Relaxed structures from a DFT study of Y on Rh's site at the 1/2⟨110⟩ edge dislocation in Rh (Fm-3m)

They can include metastable forms and reference structures, such as a clean host or a free molecule. Learned potentials proposed many of the starting structures, and made any amorphous part.

The defect in the dipole's cell (Rh743Y), relaxed in PBEsol with the first 504 atoms held:
744
Lattice="41.6992 0 0 0.0692 26.1953 2.3156 0 0 9.2623" pbc="T T T"
Rh 36.153 1.019 0.745
Rh 38.925 1.153 0.724
Rh 0.006 1.285 0.7
Rh 11.214 1.309 0.691
Rh 2.791 1.379 0.671
Rh 5.601 1.407 0.656
Rh 8.422 1.389 0.664
Rh 22.491 7.32 0.716
Rh 25.157 7.276 0.715
Rh 27.825 7.275 0.715
Rh 30.493 7.317 0.715
Rh 19.832 7.403 0.717
Rh 33.156 7.396 0.716
Rh 17.188 7.516 0.725
Rh 35.806 7.503 0.72
Rh 38.43 7.634 0.739
Rh 33.389 0.894 0.767
Rh 14.578 7.658 0.751
Rh 12.017 7.824 0.811
Rh 41.007 7.792 0.788
Rh 1.848 7.905 0.868
Rh 4.384 7.889 0.949
Rh 9.481 7.899 0.9
Rh 6.939 7.875 0.963
Rh 7.033 3.547 1.344
Rh 12.718 3.399 1.441
Rh 1.308 3.503 1.411
Rh 9.903 3.521 1.391
Rh 4.162 3.551 1.354
Rh 29.216 2.93 1.529
Rh 31.953 3.004 1.519
Rh 34.696 3.109 1.502
Rh 37.447 3.234 1.481
Rh 15.493 3.253 1.474
Rh 40.213 3.371 1.452
Rh 21.224 9.548 1.485
Rh 23.859 9.484 1.477
Rh 26.498 9.463 1.474
Rh 29.138 9.481 1.477
Rh 31.776 9.541 1.483
Rh 18.597 9.649 1.496
Rh 34.407 9.638 1.492
Rh 15.987 9.783 1.515
Rh 37.022 9.764 1.509
Rh 13.395 9.936 1.548
Rh 39.62 9.91 1.537
Rh 34.248 16.243 1.51
Rh 36.844 16.389 1.54
Rh 0.509 10.043 1.577
Rh 3.093 10.103 1.615
Rh 5.663 10.103 1.632
Rh 8.229 10.099 1.623
Rh 10.809 10.058 1.59
Rh 39.457 16.518 1.558
Rh 0.388 16.619 1.567
Rh 10.941 16.633 1.568
Rh 3.026 16.684 1.574
Rh 5.665 16.708 1.577
Rh 8.304 16.691 1.575
Rh 5.607 5.671 1.94
Rh 2.731 5.662 2.002
Rh 8.459 5.662 1.965
Rh 11.401 5.601 2.108
Rh 16.992 5.339 2.244
Rh 35.967 5.327 2.25
Rh 14.24 5.472 2.208
Rh 38.702 5.452 2.223
Rh 41.498 5.583 2.156
Rh 30.432 11.698 2.241
Rh 7.062 25.436 2.25
Rh 22.426 5.138 2.272
Rh 25.132 5.09 2.277
Rh 27.836 5.09 2.277
Rh 30.541 5.136 2.273
Rh 19.714 5.225 2.262
Rh 33.25 5.219 2.264
Rh 33.052 11.78 2.257
Rh 35.662 11.901 2.276
Rh 38.263 12.043 2.299
Rh 14.754 12.065 2.305
Rh 12.157 12.201 2.336
Rh 40.862 12.181 2.328
Rh 32.866 18.359 2.256
Rh 35.438 18.519 2.309
Rh 38.056 18.652 2.33
Rh 1.667 18.846 2.336
Rh 40.704 18.763 2.335
Rh 4.334 18.893 2.336
Rh 7.002 18.897 2.336
Rh 9.669 18.858 2.336
Rh 34.92 25 2.33
Rh 37.693 25.135 2.309
Rh 12.598 25.284 2.283
Rh 40.458 25.262 2.287
Rh 1.52 25.368 2.266
Rh 4.286 25.429 2.251
Rh 9.834 25.385 2.261
Rh 1.765 12.274 2.36
Rh 4.365 12.309 2.383
Rh 6.959 12.308 2.386
Rh 9.555 12.281 2.368
Rh 32.139 24.871 2.355
Rh 37.538 1.086 3.05
Rh 12.607 1.247 3.021
Rh 40.314 1.221 3.028
Rh 1.398 1.339 3
Rh 4.191 1.401 2.976
Rh 7.014 1.404 2.972
Rh 9.82 1.358 2.991
Rh 23.824 7.293 3.031
Rh 26.491 7.27 3.03
Rh 29.16 7.291 3.031
Rh 21.16 7.357 3.032
Rh 31.826 7.352 3.031
Rh 34.484 7.447 3.033
Rh 18.507 7.456 3.035
Rh 15.878 7.583 3.05
Rh 37.122 7.566 3.042
Rh 31.704 13.924 3.019
Rh 34.305 14.039 3.05
Rh 32.009 0.839 3.093
Rh 34.77 0.955 3.071
Rh 13.291 7.742 3.093
Rh 39.725 7.71 3.074
Rh 0.58 7.864 3.14
Rh 36.904 14.182 3.078
Rh 39.507 14.319 3.099
Rh 0.423 14.427 3.116
Rh 10.9 14.44 3.12
Rh 3.044 14.491 3.131
Rh 5.663 14.512 3.139
Rh 8.281 14.496 3.134
Rh 36.52 20.767 3.131
Rh 39.245 20.887 3.111
Rh 0.26 20.987 3.099
Rh 11.084 21.003 3.098
Rh 2.967 21.057 3.092
Rh 5.671 21.086 3.089
Rh 8.376 21.067 3.091
Rh 3.115 7.908 3.229
Rh 10.748 7.88 3.169
Rh 33.753 20.635 3.176
Rh 5.66 7.875 3.282
Rh 8.213 7.888 3.255
Rh 2.727 3.541 3.696
Rh 5.598 3.55 3.658
Rh 8.47 3.543 3.677
Rh 11.318 3.47 3.736
Rh 30.584 2.962 3.841
Rh 33.324 3.054 3.827
Rh 36.07 3.17 3.808
Rh 14.108 3.325 3.774
Rh 38.828 3.302 3.783
Rh 41.604 3.441 3.75
Rh 22.541 9.511 3.796
Rh 25.179 9.468 3.791
Rh 27.818 9.467 3.79
Rh 30.457 9.506 3.795
Rh 19.909 9.594 3.805
Rh 33.093 9.586 3.803
Rh 17.29 9.713 3.82
Rh 35.717 9.698 3.815
Rh 38.323 9.835 3.837
Rh 14.689 9.859 3.846
Rh 32.954 16.171 3.806
Rh 35.545 16.317 3.842
Rh 1.567 23.199 3.843
Rh 9.782 23.215 3.841
Rh 4.304 23.256 3.836
Rh 7.043 23.263 3.835
Rh 12.102 10.006 3.884
Rh 40.914 9.983 3.872
Rh 1.802 10.084 3.913
Rh 4.38 10.106 3.942
Rh 6.945 10.101 3.946
Rh 9.517 10.087 3.924
Rh 38.149 16.457 3.866
Rh 12.256 16.589 3.879
Rh 40.77 16.573 3.879
Rh 1.706 16.656 3.886
Rh 4.346 16.701 3.892
Rh 6.985 16.704 3.892
Rh 9.623 16.667 3.887
Rh 35.018 22.852 3.903
Rh 37.778 22.985 3.877
Rh 40.526 23.104 3.858
Rh 9.921 5.642 4.338
Rh 4.181 5.672 4.271
Rh 7.027 5.668 4.258
Rh 1.252 5.631 4.398
Rh 15.623 5.404 4.545
Rh 12.839 5.542 4.488
Rh 40.089 5.519 4.515
Rh 23.779 5.109 4.591
Rh 26.484 5.084 4.593
Rh 29.188 5.107 4.591
Rh 21.071 5.178 4.583
Rh 31.895 5.173 4.585
Rh 18.355 5.279 4.57
Rh 34.607 5.27 4.573
Rh 37.33 5.388 4.554
Rh 29.122 11.675 4.55
Rh 31.743 11.733 4.564
Rh 34.359 11.836 4.581
Rh 36.964 11.971 4.602
Rh 13.456 12.138 4.636
Rh 39.562 12.115 4.629
Rh 34.145 18.441 4.602
Rh 36.742 18.589 4.638
Rh 39.378 18.711 4.65
Rh 36.308 25.068 4.635
Rh 39.076 25.2 4.614
Rh 0.14 25.319 4.592
Rh 11.216 25.34 4.587
Rh 2.901 25.405 4.573
Rh 5.673 25.44 4.565
Rh 8.449 25.417 4.569
Rh 0.464 12.235 4.659
Rh 10.856 12.248 4.668
Rh 3.066 12.298 4.689
Rh 5.662 12.311 4.703
Rh 8.256 12.3 4.695
Rh 0.334 18.808 4.651
Rh 11.001 18.823 4.651
Rh 3 18.874 4.652
Rh 5.669 18.9 4.652
Rh 8.336 18.883 4.652
Rh 33.53 24.933 4.658
Rh 0.006 1.285 5.331
Rh 11.214 1.309 5.322
Rh 2.791 1.379 5.302
Rh 5.601 1.407 5.287
Rh 8.422 1.389 5.295
Rh 22.491 7.32 5.347
Rh 25.157 7.276 5.346
Rh 27.825 7.275 5.346
Rh 30.493 7.317 5.347
Rh 19.832 7.403 5.348
Rh 33.156 7.396 5.347
Rh 33.389 0.894 5.398
Rh 36.153 1.019 5.376
Rh 38.925 1.153 5.355
Rh 17.188 7.516 5.356
Rh 35.806 7.503 5.351
Rh 38.43 7.634 5.37
Rh 14.578 7.658 5.382
Rh 12.017 7.824 5.443
Rh 41.007 7.792 5.419
Rh 33.005 13.975 5.351
Rh 35.604 14.11 5.38
Rh 38.204 14.253 5.405
Rh 12.208 14.394 5.427
Rh 40.813 14.378 5.423
Rh 1.733 14.465 5.44
Rh 9.59 14.474 5.443
Rh 37.885 20.829 5.435
Rh 40.603 20.94 5.42
Rh 1.614 21.026 5.41
Rh 9.729 21.04 5.409
Rh 4.32 21.077 5.406
Rh 7.023 21.083 5.405
Rh 1.848 7.905 5.5
Rh 9.481 7.899 5.531
Rh 4.354 14.506 5.452
Rh 6.972 14.509 5.454
Rh 35.145 20.702 5.464
Rh 4.384 7.889 5.58
Rh 6.939 7.875 5.594
Rh 1.308 3.503 6.042
Rh 7.033 3.547 5.975
Rh 9.903 3.521 6.022
Rh 4.162 3.551 5.985
Rh 34.696 3.109 6.133
Rh 37.447 3.234 6.112
Rh 15.493 3.252 6.105
Rh 12.718 3.399 6.072
Rh 40.213 3.371 6.083
Rh 21.224 9.548 6.116
Rh 23.859 9.484 6.108
Rh 26.498 9.463 6.105
Rh 29.138 9.481 6.108
Rh 31.776 9.541 6.114
Rh 18.597 9.649 6.127
Rh 34.407 9.638 6.123
Rh 15.987 9.783 6.147
Rh 37.022 9.764 6.14
Rh 34.248 16.243 6.141
Rh 5.673 23.266 6.15
Rh 29.216 2.93 6.161
Rh 31.953 3.004 6.15
Rh 13.395 9.936 6.179
Rh 39.62 9.91 6.169
Rh 0.509 10.043 6.208
Rh 3.093 10.103 6.246
Rh 10.809 10.058 6.221
Rh 36.844 16.389 6.171
Rh 39.457 16.518 6.189
Rh 0.388 16.619 6.198
Rh 10.941 16.633 6.199
Rh 3.026 16.684 6.205
Rh 5.665 16.708 6.208
Rh 8.304 16.691 6.206
Rh 33.633 22.782 6.235
Rh 36.4 22.92 6.205
Rh 39.153 23.047 6.183
Rh 0.198 23.155 6.166
Rh 2.935 23.233 6.154
Rh 8.413 23.245 6.153
Rh 11.152 23.174 6.163
Rh 5.663 10.103 6.263
Rh 8.229 10.099 6.254
Rh 2.731 5.662 6.633
Rh 5.607 5.671 6.571
Rh 8.459 5.662 6.597
Rh 11.401 5.601 6.739
Rh 14.24 5.472 6.839
Rh 41.498 5.583 6.787
Rh 22.426 5.138 6.903
Rh 25.132 5.09 6.908
Rh 27.836 5.09 6.908
Rh 30.541 5.136 6.904
Rh 19.714 5.225 6.893
Rh 33.25 5.219 6.895
Rh 16.992 5.339 6.875
Rh 35.967 5.327 6.881
Rh 38.702 5.452 6.854
Rh 30.432 11.698 6.872
Rh 33.052 11.78 6.888
Rh 35.662 11.901 6.907
Rh 38.263 12.043 6.93
Rh 14.754 12.065 6.936
Rh 32.866 18.359 6.887
Rh 35.438 18.519 6.94
Rh 37.693 25.135 6.94
Rh 12.598 25.284 6.914
Rh 40.458 25.262 6.919
Rh 1.52 25.368 6.897
Rh 4.286 25.429 6.883
Rh 7.062 25.436 6.881
Rh 9.834 25.385 6.892
Rh 12.157 12.201 6.967
Rh 40.862 12.181 6.959
Rh 1.765 12.274 6.991
Rh 4.365 12.309 7.014
Rh 6.959 12.308 7.017
Rh 9.555 12.281 6.999
Rh 38.056 18.652 6.961
Rh 1.667 18.846 6.967
Rh 40.704 18.763 6.967
Rh 4.334 18.893 6.967
Rh 7.002 18.897 6.967
Rh 9.669 18.858 6.967
Rh 32.139 24.871 6.986
Rh 34.92 25 6.961
Rh 1.398 1.339 7.631
Rh 4.191 1.401 7.607
Rh 7.014 1.404 7.603
Rh 9.82 1.358 7.622
Rh 31.704 13.924 7.65
Rh 32.009 0.839 7.724
Rh 34.77 0.955 7.702
Rh 37.538 1.086 7.681
Rh 12.607 1.247 7.652
Rh 40.314 1.221 7.659
Rh 23.824 7.293 7.662
Rh 26.491 7.27 7.661
Rh 29.16 7.291 7.662
Rh 21.16 7.357 7.663
Rh 31.826 7.352 7.662
Rh 34.484 7.447 7.663
Rh 18.507 7.456 7.666
Rh 15.878 7.583 7.681
Rh 37.122 7.566 7.673
Rh 13.291 7.742 7.723
Rh 39.725 7.71 7.705
Rh 34.305 14.039 7.682
Rh 36.904 14.182 7.709
Rh 39.507 14.319 7.73
Rh 0.423 14.427 7.747
Rh 39.245 20.887 7.742
Rh 0.26 20.987 7.73
Rh 11.084 21.003 7.729
Rh 2.967 21.057 7.723
Rh 5.671 21.086 7.721
Rh 8.376 21.067 7.722
Rh 0.58 7.864 7.771
Rh 10.748 7.88 7.8
Rh 10.9 14.44 7.751
Rh 3.044 14.491 7.762
Rh 5.663 14.512 7.77
Rh 8.281 14.496 7.765
Rh 33.753 20.635 7.808
Rh 36.52 20.767 7.763
Rh 3.115 7.909 7.86
Rh 5.66 7.875 7.913
Rh 8.213 7.888 7.885
Rh 2.727 3.541 8.327
Rh 5.598 3.55 8.288
Rh 8.47 3.543 8.308
Rh 36.07 3.17 8.439
Rh 14.108 3.325 8.405
Rh 38.828 3.302 8.414
Rh 41.604 3.441 8.381
Rh 11.318 3.469 8.366
Rh 22.541 9.511 8.427
Rh 25.179 9.468 8.421
Rh 27.818 9.467 8.421
Rh 30.457 9.506 8.426
Rh 19.909 9.594 8.436
Rh 33.093 9.586 8.434
Rh 35.717 9.698 8.446
Rh 32.954 16.171 8.437
Rh 30.584 2.962 8.472
Rh 33.324 3.054 8.457
Rh 17.29 9.713 8.451
Rh 38.323 9.835 8.468
Rh 14.689 9.859 8.477
Rh 12.102 10.006 8.515
Rh 40.914 9.983 8.503
Rh 1.802 10.084 8.544
Rh 35.545 16.317 8.473
Rh 38.149 16.457 8.497
Rh 12.256 16.589 8.51
Rh 40.77 16.573 8.51
Rh 1.706 16.656 8.517
Rh 4.346 16.701 8.523
Rh 6.985 16.704 8.523
Rh 9.623 16.667 8.518
Rh 35.018 22.852 8.534
Rh 37.778 22.985 8.508
Rh 40.526 23.104 8.489
Rh 1.567 23.199 8.474
Rh 9.782 23.215 8.472
Rh 4.304 23.256 8.467
Rh 7.043 23.263 8.466
Rh 4.38 10.106 8.573
Rh 6.945 10.101 8.577
Rh 9.517 10.087 8.555
Rh 4.181 5.672 8.902
Rh 7.027 5.668 8.889
Rh 1.251 5.631 9.029
Rh 9.921 5.642 8.969
Rh 12.839 5.542 9.119
Rh 40.089 5.519 9.145
Rh 23.779 5.109 9.221
Rh 26.484 5.084 9.224
Rh 29.188 5.107 9.222
Rh 21.071 5.178 9.214
Rh 31.895 5.173 9.216
Rh 18.355 5.279 9.201
Rh 34.607 5.27 9.204
Rh 15.623 5.404 9.176
Rh 37.33 5.388 9.185
Rh 29.122 11.675 9.181
Rh 31.743 11.733 9.195
Rh 34.359 11.836 9.212
Rh 36.964 11.971 9.233
Rh 34.145 18.441 9.233
Rh 39.076 25.2 9.245
Rh 0.14 25.319 9.223
Rh 11.216 25.34 9.218
Rh 2.901 25.405 9.204
Rh 5.673 25.44 9.196
Rh 8.449 25.417 9.2
Rh 13.456 12.138 9.266
Rh 39.562 12.115 9.259
Rh 0.464 12.235 9.29
Rh 10.856 12.248 9.299
Rh 3.066 12.298 9.32
Rh 5.662 12.311 9.334
Rh 8.256 12.3 9.326
Rh 36.742 18.589 9.269
Rh 39.378 18.711 9.28
Rh 0.334 18.808 9.282
Rh 11.001 18.823 9.282
Rh 3 18.874 9.282
Rh 5.669 18.9 9.283
Rh 8.336 18.883 9.282
Rh 33.53 24.933 9.288
Rh 36.308 25.068 9.266
Rh 33.005 13.975 9.982
Rh 35.604 14.11 10.011
Rh 38.204 14.253 10.035
Rh 1.614 21.026 10.041
Rh 9.729 21.04 10.04
Rh 4.32 21.078 10.036
Rh 7.023 21.083 10.036
Rh 12.208 14.394 10.057
Rh 40.813 14.378 10.054
Rh 1.733 14.465 10.071
Rh 4.354 14.506 10.083
Rh 6.972 14.509 10.085
Rh 9.59 14.474 10.074
Rh 35.145 20.702 10.095
Rh 37.885 20.829 10.066
Rh 40.603 20.94 10.051
Rh 36.4 22.92 10.836
Rh 39.153 23.047 10.813
Rh 0.198 23.155 10.796
Rh 2.935 23.233 10.785
Rh 8.413 23.245 10.784
Rh 11.152 23.174 10.794
Rh 5.673 23.266 10.781
Rh 33.633 22.782 10.866
Rh 16.777 1.038 0.737
Rh 13.997 1.179 0.718
Rh 25.089 0.741 0.793
Rh 27.867 0.742 0.797
Rh 22.317 0.79 0.777
Rh 30.634 0.797 0.788
Rh 19.55 0.906 0.756
Rh 23.955 16.021 1.43
Rh 26.514 16.065 1.421
Rh 29.08 16.062 1.435
Rh 23.739 2.931 1.526
Rh 26.48 2.907 1.53
Rh 21.001 3.008 1.514
Rh 18.252 3.122 1.496
Rh 21.353 16.098 1.471
Rh 31.662 16.115 1.47
Rh 18.768 16.244 1.512
Rh 16.179 16.406 1.542
Rh 13.568 16.534 1.558
Rh 22.717 18.187 2.12
Rh 25.234 18.3 2.093
Rh 27.794 18.276 2.104
Rh 22.575 11.698 2.243
Rh 25.196 11.659 2.23
Rh 27.813 11.661 2.231
Rh 30.33 18.258 2.178
Rh 19.956 11.785 2.26
Rh 17.349 11.911 2.279
Rh 20.177 18.37 2.268
Rh 17.593 18.536 2.316
Rh 14.972 18.667 2.329
Rh 12.328 18.779 2.334
Rh 20.933 24.879 2.341
Rh 18.138 25.018 2.321
Rh 15.361 25.159 2.304
Rh 23.73 24.784 2.376
Rh 26.555 24.766 2.386
Rh 29.368 24.794 2.385
Rh 15.386 1.11 3.045
Rh 21.31 13.923 3.023
Rh 23.913 13.861 2.996
Rh 26.508 13.856 2.982
Rh 29.103 13.866 2.992
Rh 26.483 0.74 3.116
Rh 20.938 0.843 3.083
Rh 23.697 0.756 3.101
Rh 29.254 0.766 3.112
Rh 18.163 0.97 3.064
Rh 18.707 14.042 3.053
Rh 16.114 14.198 3.08
Rh 13.513 14.338 3.101
Rh 19.201 20.647 3.147
Rh 16.472 20.785 3.124
Rh 13.787 20.907 3.108
Rh 30.887 20.533 3.299
Y 22.218 20.525 3.362
Rh 25.214 20.504 3.423
Rh 28.027 20.499 3.411
Rh 25.225 16.068 3.736
Rh 27.792 16.06 3.739
Rh 25.109 2.911 3.845
Rh 27.848 2.914 3.846
Rh 22.371 2.962 3.838
Rh 19.627 3.061 3.822
Rh 16.875 3.185 3.801
Rh 22.654 16.078 3.767
Rh 30.369 16.077 3.766
Rh 20.059 16.155 3.805
Rh 17.477 16.332 3.845
Rh 14.876 16.473 3.867
Rh 32.247 22.717 3.938
Rh 20.741 22.769 3.933
Rh 18.013 22.873 3.893
Rh 15.261 23.011 3.875
Rh 12.517 23.126 3.855
Rh 26.585 22.632 4.013
Rh 29.433 22.638 3.995
Rh 23.799 22.687 4.027
Rh 23.962 18.3 4.44
Rh 26.517 18.288 4.399
Rh 26.503 11.656 4.544
Rh 29.061 18.255 4.452
Rh 31.595 18.294 4.534
Rh 21.266 11.735 4.567
Rh 23.886 11.674 4.552
Rh 18.651 11.844 4.585
Rh 16.051 11.988 4.607
Rh 21.394 18.208 4.588
Rh 18.885 18.468 4.601
Rh 16.284 18.604 4.64
Rh 13.651 18.727 4.649
Rh 16.741 25.093 4.63
Rh 13.976 25.225 4.609
Rh 22.326 24.807 4.668
Rh 25.195 24.808 4.723
Rh 27.974 24.78 4.708
Rh 30.758 24.827 4.687
Rh 19.501 24.975 4.662
Rh 22.613 13.885 5.322
Rh 25.211 13.859 5.299
Rh 27.804 13.857 5.299
Rh 30.404 13.887 5.32
Rh 25.084 0.733 5.425
Rh 27.873 0.748 5.434
Rh 22.317 0.787 5.41
Rh 30.635 0.797 5.42
Rh 19.553 0.899 5.388
Rh 16.775 1.039 5.372
Rh 13.996 1.179 5.35
Rh 20.008 13.971 5.354
Rh 17.412 14.126 5.383
Rh 14.816 14.271 5.407
Rh 15.136 20.849 5.433
Rh 12.43 20.958 5.418
Rh 32.348 20.574 5.537
Rh 17.854 20.723 5.455
Rh 20.57 20.542 5.567
Rh 26.582 20.498 5.743
Rh 29.433 20.503 5.687
Rh 23.824 20.5 5.805
Rh 21.001 3.008 6.144
Rh 18.254 3.119 6.127
Rh 21.36 16.08 6.126
Rh 23.94 16.07 6.065
Rh 26.508 16.06 6.051
Rh 29.079 16.061 6.065
Rh 31.662 16.115 6.101
Rh 18.772 16.251 6.145
Rh 23.739 2.931 6.156
Rh 26.476 2.903 6.16
Rh 16.179 16.405 6.173
Rh 13.568 16.535 6.189
Rh 22.222 22.605 6.235
Rh 19.404 22.8 6.23
Rh 16.638 22.944 6.199
Rh 13.888 23.07 6.179
Rh 25.18 22.646 6.343
Rh 28.005 22.627 6.328
Rh 30.847 22.66 6.277
Rh 25.241 18.287 6.727
Rh 27.794 18.275 6.734
Rh 22.697 18.276 6.791
Rh 30.329 18.258 6.808
Rh 22.575 11.699 6.875
Rh 25.194 11.661 6.861
Rh 27.813 11.659 6.861
Rh 19.957 11.784 6.892
Rh 17.35 11.915 6.91
Rh 20.156 18.351 6.904
Rh 17.586 18.532 6.946
Rh 15.359 25.159 6.936
Rh 14.971 18.668 6.961
Rh 12.327 18.779 6.966
Rh 23.726 24.77 6.991
Rh 26.577 24.78 7.039
Rh 29.368 24.793 7.015
Rh 20.935 24.866 6.964
Rh 18.129 25.021 6.962
Rh 23.913 13.868 7.622
Rh 26.508 13.853 7.611
Rh 29.103 13.866 7.623
Rh 26.476 0.731 7.744
Rh 20.933 0.844 7.714
Rh 23.703 0.758 7.736
Rh 29.253 0.765 7.744
Rh 18.166 0.968 7.694
Rh 15.388 1.108 7.676
Rh 21.31 13.924 7.655
Rh 18.71 14.048 7.685
Rh 16.115 14.2 7.711
Rh 13.513 14.338 7.732
Rh 13.786 20.906 7.739
Rh 19.197 20.644 7.797
Rh 16.489 20.787 7.756
Rh 30.89 20.531 7.928
Rh 22.194 20.528 7.951
Rh 28.002 20.497 8.045
Rh 25.233 20.503 8.063
Rh 16.875 3.185 8.432
Rh 22.655 16.078 8.403
Rh 25.231 16.058 8.37
Rh 27.794 16.058 8.369
Rh 30.37 16.077 8.397
Rh 20.066 16.173 8.448
Rh 25.108 2.911 8.475
Rh 27.847 2.912 8.476
Rh 22.371 2.964 8.468
Rh 19.629 3.061 8.452
Rh 17.477 16.332 8.476
Rh 14.877 16.474 8.498
Rh 20.81 22.708 8.54
Rh 18.018 22.877 8.533
Rh 15.262 23.009 8.505
Rh 12.518 23.125 8.486
Rh 23.681 22.607 8.604
Rh 29.428 22.634 8.622
Rh 32.246 22.716 8.569
Rh 26.593 22.639 8.664
Rh 26.521 18.286 9.036
Rh 23.972 18.261 9.058
Rh 29.064 18.254 9.083
Rh 21.265 11.734 9.198
Rh 23.886 11.673 9.181
Rh 26.504 11.656 9.175
Rh 18.65 11.844 9.215
Rh 16.051 11.99 9.238
Rh 21.43 18.296 9.166
Rh 31.596 18.293 9.166
Rh 18.884 18.453 9.247
Rh 13.978 25.225 9.24
Rh 16.287 18.605 9.273
Rh 13.652 18.727 9.28
Rh 22.332 24.835 9.28
Rh 25.133 24.763 9.328
Rh 27.973 24.779 9.344
Rh 30.756 24.826 9.317
Rh 19.538 24.942 9.276
Rh 16.746 25.09 9.262
Rh 25.213 13.855 9.93
Rh 27.805 13.856 9.93
Rh 22.61 13.88 9.951
Rh 30.404 13.888 9.951
Rh 20.007 13.971 9.985
Rh 17.412 14.123 10.014
Rh 14.815 14.272 10.038
Rh 12.431 20.958 10.049
Rh 20.614 20.571 10.102
Rh 17.868 20.722 10.085
Rh 15.139 20.848 10.06
Rh 32.344 20.574 10.169
Rh 23.75 20.495 10.291
Rh 29.436 20.504 10.311
Rh 26.581 20.502 10.374
Rh 16.638 22.942 10.832
Rh 13.889 23.07 10.81
Rh 22.232 22.68 10.854
Rh 30.845 22.662 10.908
Rh 19.432 22.793 10.86
Rh 25.109 22.615 10.961
Rh 28.013 22.624 10.966
